Simulation summary

Q: What does PBEsol+D3(BJ) give for a selenium dopant on a phosphorus site (SeP) in orthorhombic ordered AlP₀.₂₅As₀.₂₅Sb₀.₅ (Amm2) (sublattice concentration 1/4) (remark: doubtful)?
A: The net spin magnetisation per cell is 0.037 μB and the highest spin magnetic moment among all atomic sites is 0.004 μB.

Q: What does PBEsol give for Na substituting for Mg in MgGeP2 (I-42d) (1 in 8)?
A: The net spin magnetisation per cell is 0.928 μB and the highest spin magnetic moment among all atomic sites is 0.086 μB.